We ran DFT-PBEsol on Ca3CdZn2N2As2 [No. 6] and found that its formation energy is -0.67 eV/atom.
We ran GFN1-xTB (tight binding) on Al6PAs5 [No. 146] and found that its shear modulus (Hill average) is 29.75 GPa, its Young's modulus (Hill average) is 77.81 GPa, its elastic constant C11 is 109.8 GPa, its elastic constant C12 is 52.42 GPa, its elastic constant C13 is 36.78 GPa and its elastic constant C33 is 135.9 GPa.
We ran HSE06+D3(BJ) on TaTi2S2Se4 [No. 8] and found that its computed band gap is 0.00 eV.
We ran DFT-HSE06 on Sc2Ag [No. 139] and found that its computed band gap is 0.00 eV.